DFT results

With GGA-PBEsol, we obtain for Y_Ca in orthorhombic CaTi2O4 (space group #63) (1/6 substitution) a density of states within about 0.4 eV of the Fermi level of 0.430 states/eV per atom.

With GGA-PBEsol, we obtain for tetragonal YZn2Al2 (space group #139) a density of states within about 0.4 eV of the Fermi level of 0.278 states/eV per atom, a shear modulus (Hill average) of 55.71 GPa, a Young's modulus (Hill average) of 138.4 GPa, an elastic constant C11 of 149.8 GPa, an elastic constant C12 of 46.74 GPa and an elastic constant C13 of 67.11 GPa.

Calculations on neutral Va_Se (4-fold site) in monoclinic Sn3TeSe3 (space group #11) (calculated in a cell of 28 atoms) with GGA-PBEsol yield a density of states within about 0.4 eV of the Fermi level of 0.349 states/eV per atom.

With rVV10, we obtain for a vanadium dopant on a Ru site in L21 NbRu2Al (1/16 substitution) a density of states within about 0.4 eV of the Fermi level of 0.218 states/eV per atom, a spin polarisation near the Fermi level of -22.80 %, a net spin moment of the cell of 2.937 μB and a largest spin moment on one atom of 1.735 μB.